{"compound": "Ge2SeTe", "space_group": "P21/m", "system": "sheet, 1 layer", "method": "LDA", "ionization potential [eV]": 4.7}
{"compound": "Ti3CN2", "space_group": "P-3m1", "method": "GGA-PBEsol", "volume [Å³ per atom]": 9}
{"compound": "F8 Pb1 Sn3", "space_group": "Pm-3m", "method": "GGA-PBEsol", "mean electron effective mass [electron masses]": 0.67}
{"compound": "HfZrCN", "space_group": "P3m1", "system": "(11-20) surface, 9.6 Å film", "method": "GGA-PBE", "computed band gap [eV]": 0.0}